First-principles data

We ran ωB97M-V/SMD//B3LYP-D4 with no outer waters on [NbO(C<sub>2</sub>H<sub>3</sub>O<sub>2</sub>)(OH)<sub>2</sub>(H<sub>2</sub>O)](aq) (distorted octahedral, singlet, ligand bound by 2 carboxyl O; ligand, in any protonation state: acetate) and found that its IAO partial charge of Nb is 1.84 e, its intrinsic atomic orbital charge on the acetate ligand is -0.51 e, its average net charge per OH⁻ ligand from IAO population analysis is -0.39 e, its net charge on the oxo O atom from IAO population analysis is -0.66 e, its net charge on the water ligand from IAO population analysis is 0.12 e and its most positive H atomic charge (IAO) is 0.433 e.
We ran ωB97M-V/SMD//B3LYP-D4 with no outer waters on [NbOF<sub>2</sub>(OH)<sub>3</sub>]²⁻(aq) (octahedral coordination, spin singlet) and found that its IAO partial charge of Nb is 1.85 e, its ⟨q<sub>IAO</sub>⟩ of the F ligands is -0.70 e, its net charge on the oxo O atom from IAO population analysis is -0.81 e, its average net charge per OH⁻ ligand from IAO population analysis is -0.55 e and its most positive H atomic charge (IAO) is 0.381 e.